Calculated properties

[DD-r2SCANH] orthorhombic SiS₂: calculated widest gap near the Fermi level = 4.836 eV, calculated gap between filled and empty levels = 4.836 eV
[HISS] AcBr2I (Cmcm), neutral Br vacancy, 24-atom cell: calculated widest gap near the Fermi level = 3.163 eV, calculated gap between filled and empty levels = 0.830 eV, net spin moment of the cell = 1 μB, largest spin moment on one atom = 0.088 μB
[HSE06] rhombohedral Ga₂Al₅Sb₇ (R3m): calculated widest gap near the Fermi level = 1.306 eV, calculated gap between filled and empty levels = 1.306 eV
[DD-RSH-CAM] thortveitite-type Sc2Ge2O7 (C2/m), Nb substituting for Ge, 1 in 6: calculated widest gap near the Fermi level = 4.448 eV, calculated gap between filled and empty levels = 3.372 eV, net spin moment of the cell = 1 μB, largest spin moment on one atom = 0.503 μB